DFT results

With r2SCAN meta-GGA, we obtain for a (11$\bar{2}$0) slab of NiAs-type iron telluride (film 8.0 angstroms in thickness) (remark: doubtful: it includes the strain energy of another functional's geometry) a surface energy per unit area of 0.69 J/m2.
With DFT (PBEsol), we obtain for the (11-20) surface of Zr2CN (R-3m) (4.9 Å film) a surface energy per unit area of 3.34 J/m2.